DFT results

According to HSE06 on r²SCAN geometries, an O atom (bonded to 2 In, 1 Ga and 1 Zn; 3.87 Å from the defect) at an O vacancy holding one H (charge +1; as H on metal; the missing O was bonded to 1 In, 1 Ga and 1 Zn; nearest metals Ga at 1.8 Å, Zn at 2.1 Å, In at 2.4 Å, Zn at 3.0 Å and Ga at 3.5 Å) in amorphous InGaZnO4 (remark: such values missed their lab check; a learned potential made the glass; includes a lasting rearrangement of the glass) has an electric quadrupole coupling constant C_Q of the O-17 nucleus of -2.42 MHz.